Computed values

According to LDA on r²SCAN+rVV10 geometries, an unsupported 5-cation-layer (111) slab cleaved from ferroelectric o-ZrO2 (Pca21) (P ∥ c, 4 H2O(ads) per face and 1 H⁺ transferred (+ face → − face) per 46 Å² cell) (remark: not checked against measurements; some molecules are loosely bound and turn easily; sensitive to the arrangement of H) has a vacuum level difference between the polar faces (positive minus negative) of 0.82 eV.
At the HSE06 on r²SCAN+rVV10 geometries level, a free-standing (100) film of 6 cation layers cut from polar orthorhombic (Pca21) Hf0.5Zr0.5O2 (polar axis c, Hf and Zr in alternate planes, with 2 HF taken up on each face per 26 Å² cell) (remark: not checked against measurements; sensitive to the arrangement of H) shows a vacuum level difference between the polar faces (positive minus negative) of -0.20 eV and an ionization potential change ΔI compared with the bare slab (bulk valence band top to vacuum level, both faces averaged) of -0.23 eV.
At the r²SCAN on r²SCAN+rVV10 geometries level, a free-standing (011) film of 8 cation layers cut from polar orthorhombic (Pca21) HfO2 (polar axis c, with 3 H2O taken up on each face per 37 Å² cell) (remark: not checked against measurements; sensitive to the arrangement of H) shows a vacuum level difference between the polar faces (positive minus negative) of -2.51 eV.